DFT results

crystal; space group; method; enthalpy of formation [eV per atom]
Ag1 Cl6 Rb1 Zn2; C2/c, No. 15; r2SCAN+rVV10; -1.43
Al1 Fe2 Ge1; Pm3̄m, No. 221; r2SCAN meta-GGA; 0.03
Ac1 Al1 O8 P2; C2/m, No. 12; r2SCAN meta-GGA; -3.08
Ag1 F4 Tl1; Cmmm, No. 65; r2SCAN meta-GGA; -1.70
Ag1 I4 O12 Y1; Cc, No. 9; r2SCAN+rVV10; -0.92
Ga1 Rh1 U1; P6̄2m, No. 189; r2SCAN meta-GGA; -0.69
Co5Ni5Pt2; C2/m; r2SCAN meta-GGA; -0.04
Ho2 Na3 Sc1 Te6; C2/m, No. 12; r2SCAN+rVV10; -1.51